AlBP2 (Pmn21), uniaxial [100] strain of +2.25%
functional: r²SCAN
a-axis lattice constant: 3.548 Å
unit-cell parameter b: 6.284 Å
c-axis length: 5.729 Å
D_calc: 2.593 g/cm^3
⟨dNN⟩: 2.077 Å
shortest center-to-vertex distance in the B coordination polyhedron: 1.973 Å

Ca8SnGeP2 (I4/mmm)
functional: r²SCAN
a-axis lattice constant: 7.093 Å
c-axis length: 14.13 Å
D_calc: 2.680 g/cm^3
⟨dNN⟩: 3.045 Å
shortest center-to-vertex distance in the Ca coordination polyhedron: 3.033 Å
maximum first-shell bond length around calcium: 3.656 Å

NaMgSbO4 (I-4), at a pressure of 20 GPa
functional: HSE06
a-axis lattice constant: 5.251 Å
c-axis length: 5.770 Å
D_calc: 4.864 g/cm^3
⟨dNN⟩: 1.906 Å
mean distance between the antimony site and the 4 closest atoms: 1.860 Å

Mo2Ag2Cu (I4mm), at a pressure of 8 GPa
functional: r²SCAN
a-axis lattice constant: 2.638 Å
c-axis length: 21.02 Å
D_calc: 10.70 g/cm^3
⟨dNN⟩: 2.638 Å
shortest center-to-vertex distance in the Cu coordination polyhedron: 2.638 Å
maximum first-shell bond length around copper: 2.685 Å

bismuth tantalate (I41/a)
functional: r²SCAN
a-axis lattice constant: 5.324 Å
c-axis length: 11.32 Å
D_calc: 9.396 g/cm^3
⟨dNN⟩: 1.968 Å
experiment: BiTaO4 (phase not stated): density = 9.149 g/cm³ (from XRD lattice parameters)

ScMnAu4 (P4/mmm)
functional: r²SCAN
a-axis lattice constant: 3.485 Å
c-axis length: 8.700 Å
D_calc: 13.95 g/cm^3
⟨dNN⟩: 2.825 Å
mean interatomic distance between manganese and its 10 nearest neighbouring atoms: 2.839 Å

Hf3NbCN2 (I4mm)
functional: r²SCAN
a-axis lattice constant: 4.511 Å
c-axis length: 9.097 Å
D_calc: 11.99 g/cm^3
⟨dNN⟩: 2.208 Å

HgIn4As4Se (R3m)
functional: r²SCAN
a-axis lattice constant: 4.327 Å
c-axis length: 53.14 Å
D_calc: 6.006 g/cm^3
⟨dNN⟩: 2.623 Å

LuInSe2 (R3m), under biaxial strain of +1% in the (0001) plane
functional: HSE06
a-axis lattice constant: 4.092 Å
c-axis length: 23.44 Å
D_calc: 6.562 g/cm^3
⟨dNN⟩: 2.944 Å
shortest center-to-vertex distance in the In coordination polyhedron: 3.276 Å
maximum first-shell bond length around indium: 3.374 Å

Ba2CuO2F (R-3m)
functional: r²SCAN
a-axis lattice constant: 4.224 Å
c-axis length: 25.06 Å
D_calc: 5.007 g/cm^3
⟨dNN⟩: 2.235 Å

LaZr2Ir2 (I4/mmm), at 2 GPa
functional: r²SCAN
a-axis lattice constant: 4.544 Å
c-axis length: 10.90 Å
D_calc: 10.42 g/cm^3
⟨dNN⟩: 2.806 Å
shortest center-to-vertex distance in the Zr coordination polyhedron: 2.682 Å
maximum first-shell bond length around zirconium: 2.682 Å

Mg2ZrO4 (C2/m)
functional: r²SCAN
a-axis lattice constant: 10.95 Å
unit-cell parameter b: 3.334 Å
c-axis length: 5.150 Å
D_calc: 3.749 g/cm^3
⟨dNN⟩: 1.984 Å
conventional unit cell angle β: 106.2 degrees